DFT results

Within r2SCAN+U, CaCr2(P2O7)2 [P1] is found to have a Pugh's ratio B/G of 1.55, a P-wave velocity V$_{P}$ of 7.10 km s⁻¹, a v$_{t}$ of 4.18 km s⁻¹, a mean sound speed of 4.63 km s⁻¹, a Debye temperature T$_{D}$ of 607 K and an amorphous limit of the lattice thermal conductivity of 1.7 W/mK. EuBe2(BO3)2 [Fddd] was studied in r2SCAN meta-GGA, where its magnetization equals 0.73 T. Within r2SCAN meta-GGA, K3 O9 Os2 Sc1 [P-3m1] is found to have an unsigned on-site spin magnetic moment (Os, w/ SOC) of 0.00 μB. C1 Ti1 Zn1 Zr2 [P4/mmm] was studied in r2SCAN meta-GGA, where its bare Drude plasma energy equals 1.73 eV, its smallest principal Drude plasma energy ħω_p equals 1.40 eV, its lowest bulk plasmon energy equals 16.34 eV, its solar absorptance of an opaque sample equals 50 %, its daylight transmittance of a 10 nm film equals 22 % and its spectral width of the hyperbolic regime equals 0.00 eV. Within r2SCAN+rVV10, CaGeCl4 [C2] is found to have an atomic volume of 26.9 Å^3/atom. Within r2SCAN+rVV10 shifted to the HSE06 gap, C$_{9}$H$_{13}$NO$_{4}$ [P2$_{1}$] is found to have a RI at 589 nm (43° from the c axis) of 1.53, a refractive index n$_{b}$ at 589 nm of 1.59 and a refractive index n at 28° from [100] (λ = 589 nm) of 1.68. Within r2SCAN meta-GGA, Ce1 Fe1 Ge3 [I4mm] is found to have an interband imaginary permittivity ε″ at 0.5 eV of 45, an interband imaginary permittivity ε″ at 0.75 eV of 38, an interband imaginary permittivity ε″ at 1 eV of 29, an interband imaginary permittivity ε″ at 1.25 eV of 36, an interband imaginary permittivity ε″ at 1.5 eV of 27 and an interband imaginary permittivity ε″ at 2 eV of 21. Within r2SCAN meta-GGA, Cu9 In2 Zr1 [R-3m] is found to have a Re ε$_{r}$ at 633 nm wavelength of -12 and a dielectric loss factor ε″ at 633 nm wavelength of 20. Within r2SCAN shifted to the HSE06 gap, gadolinium(III) hydride [P6$_{3}$/mmc] is found to have a real part of the refractive index at 589 nm with the electric field perpendicular to c of 3.01 and a refractive index along the c axis at 589 nm of 3.05. Mg1 Pt2 Sc2 [Immm] was studied in r2SCAN meta-GGA, where its optical absorption per unit volume of a small spherical particle in water between 400 and 700 nm equals 20 μm²/μm³ and its optical absorption per unit volume of a small spherical particle in water between 700 and 1350 nm equals 6.1 μm²/μm³. Ag1 In5 La6 [Cmmm] was studied in r2SCAN meta-GGA, where its interband imaginary permittivity ε″ at 0.5 eV equals 34, its interband imaginary permittivity ε″ at 0.75 eV equals 30, its interband imaginary permittivity ε″ at 1 eV equals 45, its interband imaginary permittivity ε″ at 1.25 eV equals 37, its interband imaginary permittivity ε″ at 1.5 eV equals 28 and its interband imaginary permittivity ε″ at 2 eV equals 19. Within r2SCAN+rVV10, Pb3Bi2Po2S4 [R-3m] is found to have an average partial charge on lead by Bader partitioning of 1.05 e, an average partial charge on bismuth by Bader partitioning of 0.83 e, an average partial charge on polonium by Bader partitioning of -0.33 e and an average partial charge on sulfur by Bader partitioning of -1.04 e. Ir3 Nb1 O12 Rb2 [C2] was studied in r2SCAN meta-GGA, where its density of states at the Fermi energy equals 0.23 per eV per atom. Within r2SCAN shifted to the HSE06 gap, Li8 O6 Zr1 [R-3] is found to have a real part of the refractive index at 589 nm with the electric field perpendicular to c of 1.77 and a refractive index along the c axis at 589 nm of 1.80. GeTeSe [C2/m] was studied in r2SCAN+rVV10 (remark: elastically unstable), where its stiffness coefficient c$_{46}$ equals 2.2 GPa. Within r2SCAN+rVV10, Cs2HgTcCl6 [R-3m] is found to have a total magnetic moment per atom of 0.00 Bohr magnetons per atom.